Task: estimate the r2SCAN+rVV10 result for the point defect Hf_Pb in galena (lead sulfide).
Answer: net atomic charge of Hf from Bader analysis, defect charge state +2 2.25 e

Task: estimate the r2SCAN+rVV10 result for Hf on Al's site in Al4Sb3As in P-43m (an ordered alloy).
Answer: net atomic charge of Hf from Bader analysis, defect charge state +1 1.69 e